DFT results

Q: What does r²SCAN give for Sb on the Co site (Sb<sub>Co</sub>) in Co<sub>3</sub>Si in P6<sub>3</sub>/mmc (substitution level 1/18)?
A: The ΔE<sub>sub</sub> is 2.1 eV.